1. Cu2Ge3O8 (#12), (100) facet, thickness t = 9.6 Å: r2SCAN+D3(BJ)-ATM (remark: not the ground state) ionization potential 6.3 eV